Calculated properties

Within optB88-vdW, WNbS2Se2 in P3m1 (remark: without LO-TO splitting) is found to have a highest zone-center phonon frequency of 390 cm⁻¹.

hexagonal N2 Nb1 Zr1 in P-6m2 was studied in PBEsol (remark: without LO-TO splitting), where its highest zone-center phonon frequency equals 654 cm⁻¹.